DFT results

Within PBEsol, a thin film exposing the (111) face of Pr1 Sn3 (~8 Å thick) is found to have a degree of spin polarisation around EF of 73.92 % and a highest spin moment of any atom of 2.152 μB.
The (10-10) surface of W6Ag (R-3) (3.4 Å film) was studied in r2SCAN, where its average nearest-neighbor distance ⟨dNN⟩ equals 2.544 Å, its vertical distance between the film's topmost and bottommost nuclei equals 2.968 Å and its shortest interatomic distance equals 2.510 Å.
Within HSEsol, the (110) facet of Rh3 W2 Zn1 (P4/mmm) (7.8 Å thick) is found to have an average DOS within approximately ±0.2 eV of the Fermi level of 0.525 states/eV per atom.
A niobium-for-vanadium substitution (Nb_{V}) in Ca1 O5 V2 (Pmmn) (x_Nb = 25%) was studied in PBEsol (remark: not the ground state; doubtful: the moment doesn't fit the electron count, so bands are partly filled on this k-mesh), where its total spin magnetic moment of the cell equals 3.249 μB and its highest spin moment of any atom equals 0.874 μB.
Within r2SCAN+rVV10, the neutral copper interstitial (Cu_{i}) in Se6 Te1 Zn7 (Imm2) (28-atom supercell, referenced to the pure elements) is found to have an energy of formation of 2.70 eV.
Within r2SCAN, a neutral selenium-site vacancy (V_{Se}) (site 2 of 2) in ordered CdS0.5Se0.5 (P-1) (36 atoms per supercell) is found to have a computed largest spacing between adjacent energy levels near the Fermi level of 0.324 eV and a computed E_gap (HOMO-LUMO) of 0.000 eV.
Within LDA, a chlorine-for-tellurium substitution (Cl_{Te}) (3-fold site) in a sheet of As2 Te3 (x_Cl = 8.33%) (remark: doubtful) is found to have an E_vac − EF of 4.71 eV.
Within LDA, O1 Pb2 Sn1 Sr1 (P4/mmm) is found to have a polycrystalline shear wave velocity of 1.945 km/s and a Debye temperature from elastic constants of 222.3 K.
Within HSE06, a neutral selenium-site vacancy (V_{Se}) (site 2 of 8) in ordered Mg0.5Zn0.5Se (Cm) (32 atoms per supercell) is found to have a computed largest spacing between adjacent energy levels near the Fermi level of 2.210 eV and a computed E_gap (HOMO-LUMO) of 2.210 eV.
Co5 Te6 (R-3) was studied in PET-OMat-S (machine-learned potential), where its elastic stiffness coefficient c44 equals 45.70 GPa, its Poisson's ratio (Voigt–Reuss–Hill average) equals 0.285, its polycrystalline longitudinal elastic wave velocity vl equals 4.133 km/s, its polycrystalline shear wave velocity equals 2.265 km/s and its Debye temperature from elastic constants equals 281.8 K.
Within HLE17, Fe1 La2 Li1 O6 (R-3) (remark: not the ground state) is found to have a highest spin moment of any atom of 2.681 μB.
β-HfMo2O8 was studied in HSE06, where its ΔHf equals -2.43 eV per atom.
Within PBEsol, the (101) facet of Ni3 Pt2 (I4/mmm) (7.9 Å thick) is found to have a specific surface energy of 2.43 J m-2.
The (110) facet of La2 Ni2 O5 (P42/m) (9.3 Å thick) was studied in HSE06, where its computed E_gap equals 2.15 eV.
Neutral calcium on the palladium site (Ca_{Pd}) in Ca2 Pd6 Sn1 (P-3) (27 atoms per supercell) was studied in r2SCAN, where its average outward displacement of the defect's nearest neighbors equals 0.102 Å and its largest displacement of a host atom equals 0.279 Å.
The (110) surface of HfTi3Cu2 (P4mm) (6.3 Å film) was studied in r2SCAN, where its E_vac − EF equals 3.97 eV.